Crystal & Space group & System & Theory & Remark & Result \\
\hline
rhombohedral B$_2$PSb & R3m & - & r²SCAN & without LO-TO splitting & highest Γ-point phonon frequency 782 cm⁻¹ \\
GaS & R-3m & +0.75% shear strain between [11-20] and [0001] & BEEF-vdW & - & minimum optical phonon frequency ω$_{min}$ at the Γ point (imaginary modes negative) 57.15 cm⁻¹ \\
rhombohedral Cd$_3$Be$_4$S$_6$Se & R3m & - & optPBE-vdW & - & computed bandgap energy 1.74 eV \\
KCl2F & P4/mmm & on the lattice of RbCl2F & LDA & - & static dielectric constant ε$_0$ 16.1 \\